DFT results

With B2GP-PLYP-D3(BJ)//ωB97X-D3(BJ), we obtain for the gas-phase dissociative ionization e⁻ + 4-CF3C6H4NH2 → C7H4F3⁺ (SMILES FC(F)(F)c1cc[c]cc1) + NH2 + 2 e⁻ (parent molecule: 4-(trifluoromethyl)aniline) (remark: this method's mean absolute error is over its lab check's limit) a thermochemical threshold energy at 0 K of 13.15 eV.

Calculations on the HI/W(110) adsorption system with r2SCAN+rVV10//rev-vdW-DF2 (remark: the same calculation in rev-vdW-DF2 missed its lab check) yield an adsorption energy (negative if bound) of -0.99 eV.

With r2SCAN, we obtain for cation-codoped polar orthorhombic ZrO2 containing Ca (3.12% of cation sites) and Mo (3.12% of cation sites) (zero stress, one Zr30CaMoO64 special quasirandom structure (SQS)) (remark: not checked against measurements) a mean optical permittivity of 5.10.

Calculations on a Ga atom (bonded to 4 O; to 5 O without the defect; 3.57 Å from the defect) at interstitial H (charge -1; as H on metal; nearest metals Ga at 1.5 Å, Ga at 1.9 Å, Ga at 3.1 Å, Ga at 3.6 Å and In at 3.8 Å) in amorphous In-Ga-Zn oxide (In:Ga:Zn = 2:3:1) with LAK on r2SCAN geometries (remark: such values missed their lab check; a learned potential made the glass; usually not the lowest form at this charge; includes a lasting rearrangement of the glass) yield a quadrupole coupling C_Q of ⁷¹Ga of -26.1 MHz.

Calculations on near-interfacial V_O in an amorphous HfO2/Al2O3 bilayer, both layers amorphous (0.1 Å into the amorphous Al2O3 from interface 1, total charge 0, reaction: the O vacancy + H2 → 2 H on its cations) with r2SCAN+rVV10 (remark: one path at one site in one model; may include a change elsewhere in the stack; not checked against measurements) yield an energy of the final state relative to the neutral site alone and H2 in the gas of -1.93 eV.

With PBEsol, we obtain for GaN (wurtzite), Mg content 8.33% and Zr content 8.33% of cation sites (zero stress, one Ga40Mg4Zr4N48 special quasirandom structure (SQS)) (remark: not checked against measurements) a static permittivity perpendicular to c (at fixed strain) of 10.77 and a static permittivity along c (at fixed strain) of 13.15.

Calculations on the post-reaction complex for the gas-phase ligand metathesis Ga(C2H5)3 + SiH2Cl2 → Ga(C2H5)2Cl + SiH2ClCH2CH3 (spin singlet) with r2SCAN-D4//ωB97X-D3(BJ) (remark: not checked against measurements) yield an enthalpy at 298 K relative to the separated reactants of -109.7 kJ/mol.

Calculations on the gas-phase dissociative electron attachment e⁻ + Nb(NtBu)Br2 → NbBr2 + NtBu⁻ with PBE0-D3(BJ)//ωB97X-D3(BJ) (remark: not checked against measurements) yield a thermochemical threshold energy at 0 K of 5.05 eV.

Calculations on the reaction Hf(NEtMe)4 → Hf(NEtMe)3* + NEtMe* (dissociative adsorption) on bare Si(100), with buckled dimers (p(2×2)) (1.18 nm² cell) with HSE06-D3(BJ)//r2SCAN+rVV10 (remark: r2SCAN+rVV10 missed its lab check on barriers; a higher saddle may lie on the way; a lower path may exist; crowded by its periodic images; the saddle may be that of another motion) yield an activation barrier (from the adsorbed state) of 1.82 eV and a transition-state energy (relative to the separated reactants) of -2.58 eV.

Calculations on the reaction Ga* + F* + Hhfac(g) → Ga(hfac)* + HF(g) at a top Ga atom (originally bonded to 5 F) on GaF3 in the amorphous phase (in-plane supercell area: 1.39 nm2) with r2SCAN+rVV10 (remark: not checked against measurements; one site of one small amorphous model) yield a reaction energy of the ligand's uptake of -0.75 eV.

Calculations on Nb2AlC MAX phase (structure optimized with r2SCAN) with LAK + Boltzmann transport with a constant relaxation time (remark: the same calculation in r2SCAN missed its lab check on Hall coefficients for a constant mean free path; so anisotropic that a polycrystal's value can lie far from the mean) yield an ordinary weak-field Hall coefficient at 295 K (negative if electron-like) (field along a) of -4.45 ×10⁻¹⁰ m³/C, an ordinary weak-field Hall coefficient at 295 K (negative if electron-like) (field along c) of -0.396 ×10⁻¹⁰ m³/C and an ordinary weak-field Hall coefficient at 295 K (negative if electron-like) (averaged over directions) of -3.10 ×10⁻¹⁰ m³/C.

With LAK on r2SCAN geometries, we obtain for an In atom (bonded to 6 O; to 5 O without the defect; 2.64 Å from the defect) at interstitial H (charge -1; as a hydroxyl; nearest metals In at 2.6 Å, Zn at 2.7 Å, In at 2.7 Å, In at 2.7 Å and Zn at 2.8 Å) in amorphous In-Zn oxide (In:Zn = 2:1) (remark: such values missed their lab check, which had only other elements; a learned potential made the glass; it may ionize in a larger cell; metals trap two of the electrons, and in HSE06 such forms are almost never as stable as charge +1) a quadrupole coupling C_Q of ¹¹⁵In of 206 MHz.

Calculations on gaseous HfCp2Br2 (name: dibromobis(cyclopentadienyl)hafnium) with r2SCAN-D4//ωB97X-D3(BJ) (remark: not checked against measurements) yield a vertical ionization energy of 8.02 eV, an adiabatic ionization energy of 7.89 eV, a vertical electron affinity of 0.43 eV, an adiabatic electron affinity of 0.86 eV and an anion vertical detachment energy of 1.10 eV.

With ωB97X-D3(BJ), we obtain for gaseous MoCpCl(CO)2⁺ (doublet, cation of: dicarbonylchloro(cyclopentadienyl)molybdenum) a shortest Mo-C distance (center to ligand) of 2.045 Å, a longest Mo-C distance (center to ligand) of 2.354 Å, a Mo-Cl distance of 2.228 Å, a C-Mo-C angle of 85 degrees, a smallest C-Mo-Cl angle of 101 degrees and a largest C-Mo-Cl angle of 102 degrees.

Calculations on amorphous InGaZnO_x (In/Ga/Zn molar ratio 4/1/1) (quenched, defect-free, sample ID 2) with LAK ΔSCF on r2SCAN geometries (remark: such values missed their lab check; a learned potential made the glass) yield a change in the mean binding-energy difference O 1s less In 3d (relative to crystalline In2O3) of 0.14 eV, a change in the mean binding-energy difference O 1s less Ga 2p (relative to crystalline β-Ga2O3) of -0.27 eV and a change in the mean binding-energy difference O 1s less Zn 2p (relative to crystalline ZnO) of -0.42 eV.

With ωB97M-V//ωB97X-D3(BJ), we obtain for the bimolecular gas-phase addition step CH3OH + RuO4 → RuO3(CH3O)(OH) (remark: not checked against measurements; a species has a lower, rearranged form) a reaction enthalpy at 298 K of 91.7 kJ/mol, a Gibbs energy of reaction at 100 °C and 1 bar of 146.8 kJ/mol, a Gibbs energy of reaction at 200 °C and 1 bar of 161.7 kJ/mol, a Gibbs energy of reaction at 300 °C and 1 bar of 176.4 kJ/mol and a Gibbs energy of reaction at 400 °C and 1 bar of 190.9 kJ/mol.